First-principles data

| Compound | Space group | Functional | Result |
|---|---|---|---|
| Cd2Be3S3Se2 | R3m | PBEsol | elastic constant C13 43.73 GPa; elastic constant C33 170.0 GPa; elastic constant C44 27.08 GPa; Poisson's ratio (Hill average) 0.299; longitudinal speed of sound in a polycrystal 5.011 km/s; transverse speed of sound in a polycrystal 2.682 km/s |
| Sr3SSe2 | P-3m1 | HISS | elastic constant C13 31.40 GPa; elastic constant C33 81.73 GPa; elastic constant C44 38.93 GPa; Poisson's ratio (Hill average) 0.228; longitudinal speed of sound in a polycrystal 4.624 km/s; transverse speed of sound in a polycrystal 2.744 km/s |
| tetragonal TiNbZn2 | P4/mmm, #123 | PBEsol | elastic constant C13 115.9 GPa; elastic constant C33 199.1 GPa; elastic constant C44 121.0 GPa; Drude plasma energy (mean over directions) 4.825 eV; Drude plasma energy (in the basal plane) 5.251 eV; Drude plasma energy (along c) 3.833 eV |
| tetragonal RbMg4Sb3 | P4/mmm, #123 | PBEsol | elastic constant C13 9.96 GPa; elastic constant C33 33.34 GPa; elastic constant C44 6.41 GPa; Poisson's ratio (Hill average) 0.271; longitudinal speed of sound in a polycrystal 3.256 km/s; transverse speed of sound in a polycrystal 1.825 km/s |
| tetragonal Ag2ZnGeS4 | I-42m, #121 | PBEsol | elastic constant C13 62.77 GPa; elastic constant C33 101.9 GPa; elastic constant C44 29.25 GPa; Poisson's ratio (Hill average) 0.359; longitudinal speed of sound in a polycrystal 4.549 km/s; transverse speed of sound in a polycrystal 2.133 km/s |
| tetragonal BeZn3S4 | I-42m, #121 | PBEsol | elastic constant C13 65.88 GPa; elastic constant C33 116.8 GPa; elastic constant C44 54.38 GPa; Poisson's ratio (Hill average) 0.291; longitudinal speed of sound in a polycrystal 5.942 km/s; transverse speed of sound in a polycrystal 3.228 km/s |
| SrZnO2 | R-3m | PBEsol | elastic constant C13 51.03 GPa; elastic constant C33 189.4 GPa; elastic constant C44 4.20 GPa; Poisson's ratio (Hill average) 0.395 |
| trigonal VTi2S3Se3 | P3m1, #156 | rVV10 | elastic constant C13 16.12 GPa; elastic constant C33 46.42 GPa; elastic constant C44 13.45 GPa; largest spin moment on one atom 0.870 μB; Poisson's ratio (Hill average) 0.238 |
| tetragonal MgHfGa2 | P4/mmm, #123 | SOGGA | elastic constant C13 66.15 GPa; elastic constant C33 189.3 GPa; elastic constant C44 68.43 GPa; Poisson's ratio (Hill average) 0.230; longitudinal speed of sound in a polycrystal 4.707 km/s; transverse speed of sound in a polycrystal 2.788 km/s |
| tetragonal PbSi4C5 | I-4, #82 | r2SCAN | elastic constant C13 120.3 GPa; elastic constant C33 355.6 GPa; elastic constant C44 210.0 GPa; Poisson's ratio (Hill average) 0.174; longitudinal speed of sound in a polycrystal 8.747 km/s; transverse speed of sound in a polycrystal 5.493 km/s |
| tetragonal BaSr3S4 | P4/mmm, #123 | r2SCAN | elastic constant C13 18.54 GPa; elastic constant C33 112.8 GPa; elastic constant C44 24.60 GPa; Poisson's ratio (Hill average) 0.237; longitudinal speed of sound in a polycrystal 4.955 km/s; transverse speed of sound in a polycrystal 2.910 km/s |
| L11 PtPd | R-3m | PBEsol | elastic constant C13 184.8 GPa; elastic constant C33 365.6 GPa; elastic constant C44 54.36 GPa; Poisson's ratio (Hill average) 0.373; longitudinal speed of sound in a polycrystal 4.490 km/s; transverse speed of sound in a polycrystal 2.023 km/s |